{"compound": "amorphous form of Ga2O3", "system": "Ga atom (bonded to 5 O; to 4 O without the defect; 2.49 Å from the defect) at interstitial H (charge -1; as H on metal; nearest metals Ga at 1.5 Å, Ga at 2.5 Å, Ga at 2.8 Å, Ga at 3.2 Å and Ga at 3.4 Å)", "method": "r2SCAN", "remark": "not checked against measurements; a learned potential made the glass; usually not the lowest form at this charge; without the cell's charged background, about 0.2 eV higher per unit of positive charge; with the core hole its sign may differ", "initial-state ΔBE(Ga 1s) vs. the Ga mean in the defect-free film [eV]": -0.09, "change in the atom's initial-state Ga 1s binding energy on introducing the defect [eV]": -0.30}
{"compound": "bare Si0.5Ge0.5(100), with buckled dimers (p(2×2))", "system": "one impact of a neutral 50 eV Ar atom, incident along the normal, on a line that passes 0.68 Å from Ge 4.4 Å below the top and 1.25 Å from Si 5.8 Å below the top, slab at 0 K, depths below the host's highest atom, negative above it", "method": "r2SCAN molecular dynamics", "remark": "one trajectory, not a mean", "slab kinetic energy at 536.8 fs [eV]": 3.98}
{"compound": "nickel monoaluminide (NiAl)", "space_group": "Pm-3m, cubic", "system": "vacancy-assisted Bi migration, substituting for Al, as a complex with a vacant Al site", "method": "optB86b-vdW on r2SCAN geometries", "remark": "not checked against measurements; an upper bound; activation energies built on it missed their lab check", "activation energy for migration in three dimensions [eV]": 2.28, "highest saddle-point energy for solute jumps, relative to the most stable solute–vacancy pair [eV]": 1.09}
{"compound": "a-In-Ga-O (cation ratio In:Ga = 2:1)", "system": "nearest metal to an H on metal at an O vacancy holding one H (charge +1)", "method": "LAK ΔSCF on r2SCAN geometries", "remark": "not checked against measurements; a learned potential made the glass; without the cell's charged background, about 0.2 eV higher per unit of positive charge; some sites include a lasting rearrangement of the glass", "ΔEB(In 3d) relative to the In average in the defect-free film (mean of 10 sites where the atom is In) [eV]": 0.20, "lowest In 3d binding energy shift among 10 In sites with respect to the In average in the defect-free film [eV]": -0.29, "In 3d BE shift vs. the defect-free film's In mean (highest of 10 sites occupied by In) [eV]": 0.58, "chemical shift of the In 3d binding energy with respect to its average in the defect-free film, averaged over the 3 In atoms bound to 4 O and 1 H [eV]": 0.17, "chemical shift of the In 3d binding energy with respect to its average in the defect-free film, averaged over the 5 In atoms bound to 5 O and 1 H [eV]": 0.28}
{"compound": "a single Fe adatom on Re(0001)", "method": "transition-state theory on r2SCAN+rVV10", "remark": "this method missed its lab check on barriers", "per-path rate constant for hopping in the lowest-barrier direction at 25 °C [s⁻¹]": 9.8e+08, "per-path rate constant for hopping in the lowest-barrier direction at 100 °C [s⁻¹]": 4.8e+09, "per-path rate constant for hopping in the lowest-barrier direction at 250 °C [s⁻¹]": 2.9e+10, "per-path rate constant for hopping in the lowest-barrier direction at 400 °C [s⁻¹]": 8e+10}
{"compound": "amorphous In-Ga-Zn-O (In:Ga:Zn = 1:2:1)", "system": "O atom (bonded to 2 Ga and 1 Zn; 2.63 Å from the defect) at interstitial H (charge -1; as H on metal; nearest metals Ga at 1.6 Å, Ga at 2.7 Å, Zn at 2.7 Å, Zn at 3.0 Å and Zn at 3.3 Å)", "method": "r2SCAN", "remark": "not checked against measurements; a learned potential made the glass; usually not the lowest form at this charge; without the cell's charged background, about 0.2 eV higher per unit of positive charge; with the core hole its sign may differ", "initial-state ΔBE(O 1s) vs. the O mean in the defect-free film [eV]": -0.19, "change in the atom's initial-state O 1s binding energy on introducing the defect [eV]": -0.19}
{"compound": "gaseous TeCl(NiPr2)", "system": "name: chloro(diisopropylamido)tellurium", "method": "ωB97M-V//ωB97X-D3(BJ)", "remark": "not checked against measurements", "VIE [eV]": 8.07, "vertical electron affinity (VEA) [eV]": 0.16, "electron affinity E(optimized neutral) − E(optimized anion) [eV]": 1.49, "anion vertical detachment energy [eV]": 3.12}
{"compound": "platinum dialuminide (PtAl2)", "space_group": "Fm-3m, cubic", "system": "C1 fluorite lattice, fully relaxed shear along [1-10] on the (110) plane", "method": "RPBE", "Cauchy shear stress at 1.4% shear strain [GPa]": 0.42, "Cauchy shear stress at 3.5% shear strain [GPa]": 1.04, "Cauchy shear stress at 7% shear strain [GPa]": 2.09, "Cauchy shear stress at 10.5% shear strain [GPa]": 3.22}
{"compound": "uncovered (111) face of iridium", "system": "C atom (bonded to 3 H and C; one of 3 alike) of intact adsorbed tBuOH, at a coverage of 0.98/nm²", "method": "r2SCAN ΔSCF on r2SCAN+rVV10 geometries", "remark": "not checked against measurements", "core-level C 1s binding-energy shift (relative to C bonded to 3 H and C in gaseous tBuOH, after adding the adsorbate-free surface's work function) [eV]": -0.64, "initial-state part of the C 1s shift (relative to C bonded to 3 H and C in gaseous tBuOH, after adding the adsorbate-free surface's work function) [eV]": 1.44, "final-state (screening) part of the C 1s shift (relative to C bonded to 3 H and C in gaseous tBuOH, after adding the adsorbate-free surface's work function) [eV]": -2.08}
{"compound": "a Si dangling bond (backed by two C and one N) with added O near the interface of nitrided SiO2 on 4H-SiC(11-20)", "system": "0.7 Å into the 4H-SiC from interface 2", "method": "HSE06", "remark": "one site in one model; the site was built around H, so may be tight; a lower structure may be missing; not checked against measurements", "reaction energy of defect passivation against molecular O2, with the Fermi level half the band gap above the 4H-SiC valence band edge (positive if endothermic, negative if exothermic) [eV]": -2.78, "passivation reaction energy (negative if exothermic) from H2O, releasing H2 (Fermi level at mid-gap of 4H-SiC) [eV]": -0.16}
{"compound": "first transition state in the aqueous cleavage of the Si-N bond of Si(NHSiH3)2(OH)-NHSiH3 (a cluster model of silicon nitride) by F⁻ with NH4⁺", "system": "3 further explicit waters, etchant at 1 mol/L, its parts already together, associative path; at this point: Si-F forms", "method": "B3LYP-D4/C-PCM", "abs(ν_imag) [cm^-1]": 124, "r(Si–F, forming) [Å]": 2.172, "attack angle relative to the bond to the leaving group [degrees]": 83}
{"compound": "GaN", "space_group": "P63mc", "system": "cleavage through a sheet of interstitial O in the (10-10) plane, wurtzite structure, 1.51 O per nm² or 1 per 4 primitive cells of the plane, neutral cell, cut between atomic planes 1.84 Å apart, with Ga and N outermost on both sides", "method": "r2SCAN", "remark": "not checked against measurements", "change in relaxed cleavage energy per oxygen atom (energy of segregation from the crystal to the cleaved surface, negative means embrittlement) [eV]": -2.14, "relative change in relaxed W_sep vs. the pure crystal [%]": -14.0, "ideal work of separation to form two relaxed surfaces [J/m2]": 3.19}
{"compound": "Si DB with Si_2O backbonding near the HfO2/Si(001) interface", "system": "0.4 Å into the Si from interface 1, the upper (001) face of Si against HfO2, total charge 0, reaction: Si-H → H in one of that atom's back bonds", "method": "RPBE", "remark": "one path at one site in one model; the same calculation in HSE06 missed its lab check", "activation energy of the forward reaction [eV]": 1.71, "Ea,rev [eV]": 0.03, "energy difference between final and initial states, E_f − Ei [eV]": 1.68}
{"compound": "reaction Ti(N(CH3)2)2Cl2* → Ti(N(CH3)2)Cl2* + N(CH3)2* on Si-terminated C54-TiSi2(111) precovered with 8.8 Cl per nm²", "system": "simulation cell of 1.36 nm² in the surface plane", "method": "harmonic transition-state theory on rev-vdW-DF2", "remark": "this method missed its lab check on clean surfaces' barriers; the surface itself rearranges; the layer rearranges into a lower form than its reference; counts from the reactant's rearranged layer; the top may be too high, as its layer is in a higher form than the reactant's; the search may have missed a lower arrangement of the layer; may include a further rebuilding of the surface; DFT didn't follow the whole path; may be too fast, as any rise to the separated fragments isn't counted", "base-10 logarithm of the forward reaction rate constant in s⁻¹ at 200 °C": -32.4, "base-10 logarithm of the forward reaction rate constant in s⁻¹ at 300 °C": -25.4, "base-10 logarithm of the forward reaction rate constant in s⁻¹ at 400 °C": -20.4}
{"compound": "Ge(111), with one H on each top Ge atom, after replacing 2.4 H per nm² by Br", "system": "1.25 nm² cell", "method": "HSE06//r2SCAN+rVV10", "remark": "r2SCAN+rVV10 missed its lab check on level shifts", "valence band edge of the top half of the slab, referenced to the vacuum level [eV]": -5.48, "conduction band edge of the slab's upper half on the absolute (vacuum) scale [eV]": -4.32}
{"compound": "interstitial O near the interface of SiO2 on Si(111)", "system": "5.6 Å into the amorphous SiO2 from interface 2, bonded to 2 Si at charge 0, bonded to 2 Si at charge -2", "method": "HSE06", "remark": "one site in one model; the defect moves or rebonds away from this site; its depth differs with its charge; this method missed its lab check", "E(0/-2) − EV, with EV of Si [eV]": 0.07, "trap depth below the Si conduction band, 0/-2 transition [eV]": 1.06, "0/-2 CTL referenced to the VBM of amorphous SiO2 [eV]": 3.63, "energy from the 0/-2 transition level up to the amorphous SiO2 CBM [eV]": 3.84}
{"compound": "a-Ga-Zn-O (cation ratio Ga:Zn = 1:1)", "system": "Zn atom (bonded to 4 O; 3.61 Å from the defect) at an O vacancy (charge 0; the missing O was bonded to 1 Ga and 3 Zn; nearest metals Zn at 1.6 Å, Ga at 1.6 Å, Zn at 1.8 Å, Ga at 3.0 Å and Zn at 3.0 Å)", "method": "HSE06 on r2SCAN geometries", "remark": "such values missed their lab check; a learned potential made the glass; the sign means little, as η is near 1", "⁶⁷Zn NQCC (C_Q) [MHz]": -12.4}
{"compound": "gaseous BeMe", "system": "name: methylberyllium", "method": "binary-encounter-Bethe (BEB) theory on Hartree-Fock orbitals with an ωB97M-V threshold", "remark": "this method missed its lab check", "peak electron-impact TICS [Å²]": 5.53}
{"compound": "amorphous GeO2 network", "system": "one NH3 molecule, most stable location in one simulation box, center-to-nearest-atom distance in undisturbed glass: 2.54 Å, shortest contact: H···O 1.79 Å", "method": "r2SCAN on r2SCAN+rVV10 geometries", "remark": "not checked against measurements; a learned potential made the glass", "energy of solution from the gas phase (negative if energetically favourable) [eV]": -1.22}
{"compound": "hydroxylated m-ZrO2(001) surface at a bridging OH coverage of 7.5 nm⁻²", "system": "band of the bend of OH bonded to two Zr (mixed with the rock of CH3 bonded to Si; the lower in wavenumber of 2 such; 3 modes per cell) at the reacting site after the step O-H* + SiMe3(NMe2) → O-SiMe3* + HNMe2, lateral cell size 1.1 nm²", "method": "PBEsol", "remark": "not checked against measurements; the product may have lower forms; less sure, as it couples to atoms that were held", "IR intensity per cell with the field normal to the surface [km/mol]": 9.6}
{"compound": "non-crystalline Ta2O5 carrying 4.7 OH per nm² of surface", "system": "surface O atom (bonded to 2 Ta, and to Hf of the adsorbate; 1.9 Å below the adsorbate-free surface's top heavy atom) beside reacted Hf(NMe2)4 (turned into C8H26HfN4 (with H2 from the slab, on O)), at a coverage of 0.79/nm²", "method": "PBEsol ΔSCF on r2SCAN+rVV10 geometries", "remark": "its lab check passed, but had no case like this; one small patch, and a learned potential made the glass; the surface is metastable, as it has a lower form; other products may be lower", "O 1s binding energy (referenced to the vacuum level of the adsorbate-free surface, calibrated to one measured line) [eV]": 535.30, "XPS chemical shift of O 1s from the substrate component [eV]": -0.05}
{"compound": "SiO2(101) (α-cristobalite) terminated by 2.4 OH and 2.4 trimethylsilyloxy groups per nm²", "system": "band of the antisymmetric Si-O stretch of O bonded to two Si (one mode per cell) at the reacting site after the step O-H* + SiMe3(NMe2) → O-SiMe3* + HNMe2, lateral cell size 1.6 nm²", "method": "PBEsol", "remark": "one of several forms of this termination; the product may have lower forms", "mean internuclear distance r of the bonds taking part in the stretch [Å]": 1.633}
{"compound": "tetragonal P42/nmc Hf0.25Zr0.75O2 with Gd substituting 6.25% of the cation sites and charge-compensating vacancies on 1.56% of the O sites", "system": "fully relaxed Zr23Hf7Gd2O63 supercell, one special quasi-random structure", "method": "HSE06 on r2SCAN+rVV10 geometries", "remark": "not checked against measurements; 4f levels left out", "computed E_gap (counting any defect levels) [eV]": 5.67}
{"compound": "uncovered (110) face of tantalum", "system": "N atom (bonded to 2 H and C, and to Ta of the surface) of intact adsorbed aniline, at a coverage of 0.81/nm²", "method": "r2SCAN+rVV10", "bonded N–H distance [Å]": 1.02, "bonded N–C distance [Å]": 1.43, "N–Ta bond length to the surface [Å]": 2.31, "height above the topmost non-hydrogen atom of the adsorbate-free surface [Å]": 2.4}
{"compound": "β-Si3N4(0001) surface terminated with 6.0 NH2 and 6.0 NH per nm²", "system": "band of the symmetric N-H stretch of NH2 bonded to Hf (one mode per cell) at the reacting site before the step N-HfCl2(NH2)* + NH3 → N-HfCl(NH2)2* + HCl (earlier: HfCl4 binds at N-H and loses Cl as HCl, then NH3 replaces the grafted group's Cl with NH2, releasing HCl), lateral cell size 1.5 nm²", "method": "PBEsol", "mean internuclear distance r of the bonds taking part in the stretch [Å]": 1.027}
{"compound": "initially clean GaAs(110) with 8.9 adsorbed HBr molecules per nm²", "system": "lateral cell area of 1.35 nm²", "method": "r2SCAN+rVV10", "remark": "a rebuilt layer, which a real surface needn't reach", "mean QTAIM (Bader) atomic charge of added H bonded to 1 As [e]": -0.16, "average H-As distance for added H with 1 bonded As neighbors [Å]": 1.498}
{"compound": "amorphous HfO2 on amorphous SiO2", "system": "O atom (bonded to 1 Si at 1.61 Å and 1 Hf at 1.99 Å with an angle of 133°; 3.3 Å from the defect's centre; 0.7 Å into the amorphous SiO2 from the interface) at interstitial H (charge -1; 2.3 Å into the amorphous SiO2 from the interface) in a stack", "method": "HSE06 ΔSCF", "remark": "atoms' shifts narrowly missed their lab check; one small model of the interface; includes this model's interface dipole", "O 1s chemical shift from the average binding energy in the bulk-like region of the amorphous HfO2 in the absence of the defect [eV]": -0.40}
{"compound": "gaseous SbCl2(NEtMe)", "system": "name: dichloro(ethylmethylamido)antimony", "method": "G0W0@ωB97X-D3(BJ)//ωB97X-D3(BJ)", "remark": "not checked against measurements", "negative of the energy of occupied level 14 relative to vacuum, counted from the highest, degenerate levels grouped [eV]": 18.0, "negative of the energy of occupied level 15 relative to vacuum, counted from the highest, degenerate levels grouped [eV]": 20.1, "negative of the energy of occupied level 16 relative to vacuum, counted from the highest, degenerate levels grouped [eV]": 22.2, "negative of the energy of occupied level 17 relative to vacuum, counted from the highest, degenerate levels grouped [eV]": 24.3, "negative of the energy of occupied level 18 relative to vacuum, counted from the highest, degenerate levels grouped [eV]": 24.3, "negative of the energy of occupied level 19 relative to vacuum, counted from the highest, degenerate levels grouped [eV]": 25.1}
{"compound": "h-boron nitride", "space_group": "P63/mmc, hexagonal", "system": "N_{B}–V_{B} complex, at the measured lattice, charge 0, spin 1/2, about Cs symmetry, nucleus: B with 3 N at 1.40 to 1.46 Å, 2.84 Å from the atom with the most spin", "method": "PBEsol on HSE06 geometries", "isotropic component of the boron-11 hyperfine interaction [MHz]": -4.87, "A_dip(¹¹B) (A∥ = A_iso + 2A_dip) [MHz]": 2.76, "e²qQ/h for ¹¹B [MHz]": 3.45, "N↑ − N↓ in the atom's Voronoi cell [electrons]": 0.001}
{"compound": "amorphous In-Ga-Zn-O (In:Ga:Zn = 1:3:6)", "system": "Ga atom (bonded to 4 O; 3.56 Å from the defect) at an O vacancy (charge +2; the missing O was bonded to 1 Ga and 3 Zn; nearest metals Ga at 2.0 Å, Zn at 2.1 Å, Zn at 2.7 Å, Zn at 2.8 Å and Ga at 3.4 Å)", "method": "LAK on r2SCAN geometries", "remark": "such values missed their lab check; a learned potential made the glass", "⁷¹Ga quadrupolar coupling constant C_Q [MHz]": 10.7}
{"compound": "interstitial Hf in amorphous Ru80P20", "system": "optimized from starting points in the largest free-volume pockets, avg. over sites", "method": "RPBE on r2SCAN geometries", "remark": "not checked against measurements; a learned potential made the glass", "incorporation energy with respect to bulk Hf [eV]": -0.87}
{"compound": "hydroxylated wurtzite ZnO(10-10) (OH_t 3.0 nm⁻², OH_br 3.0 nm⁻², H2O 3.0 nm⁻²)", "system": "O atom (in C2H3O2; bonded to C, and to Zn of the surface) of reacted acetic acid (split into C2H3O2 (on Zn) and H (on O)), at a coverage of 0.75/nm²", "method": "PBEsol ΔSCF on r2SCAN+rVV10 geometries", "remark": "other products may be lower", "O 1s binding energy (referenced to the vacuum level of the adsorbate-free surface, calibrated to one measured line) [eV]": 536.32, "XPS chemical shift of O 1s from the substrate component [eV]": 1.27}